At the OFR2 level, CaCdF2Cl2 (P2/m, No. 10) (remark: doubtful: it includes the strain energy of another functional's geometry) shows an energy of mixing from CdFCl and CaFCl in the R-3m structure of -4.795 meV/atom.